formula  system  method  remark  Bader charge of the reacting Hf atom at the transition state [e]  Bader charge of the reacting O atom at the transition state [e]  Bader charge of the reacting Si atom at the transition state [e]  Bader charge of the reacting N atom at the transition state [e]
bare HfO2(-111) (monoclinic)  reaction SiH3(NiPr2) → SiH3* + NiPr2* (dissociative adsorption), calculated in a cell of 1.31 square nanometers  r2SCAN+rVV10  charges from the smooth valence density  2.66  -1.49  2.76  -1.25